DFT results

| Formula | Space group | Functional | Result |
|---|---|---|---|
| silver lead gold oxide AgPbAuO2 | No. 15 | r²SCAN+rVV10 | E_form -0.62 eV atom⁻¹ |
| thallium nickel manganese chloride Tl2NiMnCl6 | No. 127 | r²SCAN+U | net magnetic moment μ 0.00 μ_B/atom |